Simulation summary

Mg3Ca [I4/mmm], on the lattice of Mg3Y
functional: DFT-HSE06
density of states N(E) averaged over approximately E_F ± 0.2 eV: 0.488 states/eV per atom

MoMnFeAl [P4mm]
functional: DFT-r2SCAN
density of states N(E) averaged over approximately E_F ± 0.2 eV: 0.400 states/eV per atom
average v_F: 2.677 10⁵ m/s

W₂Ge [P3̄m1]
functional: DFT (LDA)
density of states N(E) averaged over approximately E_F ± 0.2 eV: 0.550 states/eV per atom
average v_F: 5.707 10⁵ m/s

VNbN₂ [Pmc2₁]
functional: DFT-PBEsol
density of states N(E) averaged over approximately E_F ± 0.2 eV: 0.167 states/eV per atom
shear modulus (VRH average): 237.5 GPa
Hill Young's modulus E_H: 577.6 GPa
ν (Hill average): 0.216
isotropic aggregate V_P: 9.362 km s⁻¹
speed of sound (shear waves, polycrystal): 5.635 km s⁻¹

W3Mo3Ru2 [P-4m2]
functional: r2SCAN+SOC
density of states N(E) averaged over approximately E_F ± 0.2 eV: 1.018 states/eV per atom

Ti3S2Te4 [P3m1], at 6 GPa
functional: DFT (LDA)
density of states N(E) averaged over approximately E_F ± 0.2 eV: 0.485 states/eV per atom

Mg₂Hf₃ [R3̄m]
functional: vdW-DF-C09
density of states N(E) averaged over approximately E_F ± 0.2 eV: 1.264 states/eV per atom

RuNbZr [I4mm], on the lattice of TaNbRu
functional: r2SCAN+SOC
density of states N(E) averaged over approximately E_F ± 0.2 eV: 0.410 states/eV per atom
average v_F: 6.262 10⁵ m/s